DFT results

- dissociation of adsorbed CH3CH(CH3)OH into adsorbed CH3CH(CH3)O and H on CH2CHCHCH2-precovered Mo(110) (1.8 CH2CHCHCH2 per nm²), lateral cell area: 1.12 nm²: harmonic transition-state theory on rev-vdW-DF2 (remark: this method missed its lab check on clean surfaces' barriers; the layer has a lower arrangement that the search missed; any barrier to entering the layer is left out; may be too fast, as any rise to the separated fragments isn't counted) log10 of the reactive sticking probability at 300 °C, assuming no blocking by the layer 0.0
- dissociation of adsorbed Ir(CH2CHCH2)3 into adsorbed Ir(CH2CHCH2)2(CH2CCH2) and H on CH2CHCH2-precovered Ir(111) (1.9 CH2CHCH2 per nm²), lateral cell area: 1.61 nm²: harmonic transition-state theory on rev-vdW-DF2 (remark: this method missed its lab check on clean surfaces' barriers; any barrier to entering the layer is left out; may be too fast, as any rise to the separated fragments isn't counted) log10 of the reactive sticking probability at 300 °C, assuming no blocking by the layer -0.1
- dissociation of adsorbed O2 into 2 O adatoms on Ru(0001) with CO preadsorbed at 5.9 nm⁻², lateral cell area: 1.02 nm²: harmonic transition-state theory on optB88-vdW//rev-vdW-DF2 (remark: the same calculation in rev-vdW-DF2 missed its lab check on clean surfaces' barriers; any barrier to entering the layer is left out; no saddle, as the path falls straight to the products) log10 of the reactive sticking probability at 300 °C, assuming no blocking by the layer 0.0
- the reaction RhCl3* → RhCl2* + Cl* on Rh(111) precovered with 5.0 C2H5 per nm², 1.01 nm² cell: harmonic transition-state theory on rev-vdW-DF2 (remark: this method missed its lab check on clean surfaces' barriers; no saddle, and the path may rise further; may be too fast, as any rise to the separated fragments isn't counted) log10 of the reactive sticking probability at 300 °C, assuming no blocking by the layer 0.0